First-principles data

formula; system; method; remark; total energy minus that of the bulk rutile (P42/mnm) phase [meV per cation]; bulk transformation energy from rutile (P42/mnm) to the polymorph from which the slab was cut [meV per cation]
a free-standing (100) film of 6 cation layers cut from anatase (I41/amd) TiO2; bare; LDA on r2SCAN+rVV10 geometries; "not checked against measurements; these methods wrongly put other TiO2 phases below rutile"; 294.3; -35.8